Simulation summary

r2SCAN-L run on chalcopyrite-type CuPN2, -1.6% biaxial strain in the (110) plane finished: V/N = 9.5 Å³/atom
r2SCAN run on Ga2InP3 (I-4m2), +2.4% biaxial strain in the (001) plane, other dimensions held finished: lowest ω_opt(Γ) (< 0 if imaginary) = 79.28 1/cm
PBEsol run on Ni6In5Sn (R32) finished: formation energy per atom = -0.09 eV/atom
r2SCAN+rVV10 run on SnCr2MgO6 (R3), on the lattice of MnCr2SnO6 finished: maximum spin magnetic moment on a single atom = 2.613 Bohr magnetons
DD-PBE0 run on Ag2ZnGeS4 (Pc), on the lattice of Ag2ZnSiS4 finished: calculated band gap = 2.37 eV [expt.: unstrained Ag2ZnGeS4 (phase not stated): band gap 2.5 eV (powder)]
SevenNet-l3i5 (machine-learned potential) run on Cd2GeTe4 (I-4) (remark: without LO-TO splitting) finished: highest-frequency Γ mode without LO–TO splitting = 219 1/cm
MACE-MPA-0 (machine-learned potential) run on LiAuP2 (Cm) finished: V/N = 19.9 Å³/atom
PBEsol run on wurtzite InP, -2.4% biaxial strain in the (11-20) plane, other dimensions held finished: strain energy Es = 15.80 meV/atom, mean in-plane stress (negative in compression) = -4.193 GPa